{"compound": "TaWMo₂Se₈", "space_group": "P6̄m2, #187", "method": "GFN1-xTB (tight binding)", "DOS within ~0.4 eV of E_F [states/eV per atom]": 0.292}
{"compound": "FeNiB₂", "space_group": "Pmn2₁, #31", "method": "DFT-PBE", "DOS within ~0.4 eV of E_F [states/eV per atom]": 0.478}
{"compound": "Hf6C5", "space_group": "C2/m", "method": "DFT-PBEsol", "DOS within ~0.4 eV of E_F [states/eV per atom]": 0.227}
{"compound": "Ta₃B₄", "space_group": "Immm, #71", "method": "DFT-PBEsol", "DOS within ~0.4 eV of E_F [states/eV per atom]": 0.267}